Computed values

crystal	space group	theory	result
Ti4As4Te3Se	C2, No. 5	r2SCAN	average distance d_avg from Te to the 4 nearest atoms 2.841 Å; average distance d_avg from Se to the 4 nearest atoms 2.771 Å
Cd2HgZnTe2SeS	Pmm2, No. 25	HSE06	average distance d_avg from Te to the 4 nearest atoms 2.761 Å
Be4TeO3	Amm2	r2SCAN	average distance d_avg from Te to the 4 nearest atoms 2.342 Å
MgCuInTeS2	Cm, No. 8	r2SCAN	average distance d_avg from Te to the 4 nearest atoms 2.661 Å; average distance d_avg from S to the 4 nearest atoms 2.460 Å
CdZn3TeSSe2	Amm2, No. 38	HSE06	average distance d_avg from Te to the 4 nearest atoms 2.658 Å
Mg4Te2SSe	Pmm2, No. 25	r2SCAN	average distance d_avg from Te to the 4 nearest atoms 2.759 Å
BeCu2GeTe2Se2	C2	r2SCAN	average distance d_avg from Te to the 4 nearest atoms 2.529 Å; average distance d_avg from Se to the 4 nearest atoms 2.398 Å
Ir2As2TeSe	P21	r2SCAN	average distance d_avg from Te to the 4 nearest atoms 2.596 Å; average distance d_avg from Se to the 4 nearest atoms 2.555 Å
Cd3HgZn2Te6	Cm, No. 8	HSE06	average distance d_avg from Te to the 4 nearest atoms 2.783 Å
Mg3Zn3S2Te2Se2	Cm, No. 8	r2SCAN	average distance d_avg from Te to the 4 nearest atoms 2.674 Å; average distance d_avg from Se to the 4 nearest atoms 2.558 Å
Ge2SnTe4	C2/m, No. 12	PBEsol	average distance d_avg from Te to the 4 nearest atoms 2.940 Å
MgCdSeTe	Cc	r2SCAN	average distance d_avg from Te to the 4 nearest atoms 2.807 Å
CdHgZn2Te3Se	Cm	HSE06	average distance d_avg from Te to the 4 nearest atoms 2.731 Å; average distance d_avg from Se to the 4 nearest atoms 2.645 Å
Mg3Zn3S2Te3Se	Cm, No. 8	r2SCAN	average distance d_avg from Te to the 4 nearest atoms 2.715 Å; average distance d_avg from Se to the 4 nearest atoms 2.525 Å
MgZn3STeSe2	Pmm2, No. 25	r2SCAN	average distance d_avg from Te to the 4 nearest atoms 2.684 Å
Zn3STe2	Cc	r2SCAN	average distance d_avg from Te to the 4 nearest atoms 2.636 Å
Cd7S4Te2Se	Imm2	HSE06	average distance d_avg from Te to the 4 nearest atoms 2.808 Å
AuCuGa2Te3Se	Cm	r2SCAN	average distance d_avg from Te to the 4 nearest atoms 2.644 Å; average distance d_avg from Se to the 4 nearest atoms 2.505 Å